DFT results

orthorhombic Al<sub>4</sub>GeS<sub>7</sub> (Pmn2<sub>1</sub>, #31), electrons in the conduction band
functional: r2SCAN + spin-orbit coupling
(PF/τ)_max (300 K): 9.8 ×10¹⁰ W/(m K² s)
(PF/τ)_max (600 K): 17 ×10¹⁰ W/(m K² s)
(PF/τ)_max (900 K): 19 ×10¹⁰ W/(m K² s)

Cd2As3I (C2/c), holes
functional: HSE06 + spin-orbit coupling
highest power factor normalised by the relaxation time at 300 K with a Seebeck coefficient of magnitude no less than 100 microvolts per K: 11 ×10¹⁰ W/(m K² s)